## ordered Rb0.25K0.75I (Cmmm), keeping the RbTl3I4 lattice
HSE results
Debye temperature from elastic constants: 125.3 K

## Ti-Ni compound TiNi5 (C2/m)
PET-OMat-S (machine-learned potential) results
Debye temperature from elastic constants: 448.6 K